Task: estimate the r²SCAN result for CoSi4 (space group I4/mmm).
Answer: calculated band gap 0.0 eV

Q: What does r²SCAN give for Zn4Cu3Fe (space group P4/mmm, no. 123)?
A: The calculated band gap is 0.0 eV.